First-principles data

Formula & Symmetry & System & Method & Remark & Nearest-neighbour Si–Se distance, charge state +4 [Å] \\
\hline
Zn$_{7}$MgSe$_{8}$ & No. 216 & silicon interstitial defect, an ordered alloy & DD-RSH-CAM & the guest may have taken a host atom's site & 2.27 \\